Calculated properties

* AlGa$_2$La$_3$Y$_3$Zn$_3$ in #44: r2SCAN mean interatomic distance between gallium and its 8 nearest neighbouring atoms 3.180 Å